Calculated properties

According to r2SCAN+rVV10, the band of the bend of OH bonded to Si (mixed with the motion of the slab's own bonds; the higher in wavenumber of 2 such; one mode per cell) at the reacting site before the step O-H* + Si(nPr)Cl3 → O-Si(nPr)Cl2* + HCl on α-cristobalite SiO2(101) slab bearing 4.9 single silanols (≡Si-OH) per square nanometer of surface (1.6 nm² cell) has a relative weight of the specified vibration in the band of 71 %.

According to r2SCAN+rVV10, the band of the skeletal bend at N bonded to two C and Hf (mixed with the skeletal bend at Hf bonded to five C, two N and Si; motion of the slab's own bonds; 2 modes per cell) at the reacting site after the step Si-H* + HfCp(NMe2)3 → Si-Hf(C5H5)(NMe2)2* + HNMe2 on Si(100)-(2×1), with one H on each dimer atom (1.2 nm² cell) (remark: the product may have lower forms; less sure, as it couples to atoms that were held) has a relative weight of the specified vibration in the band of 31 %.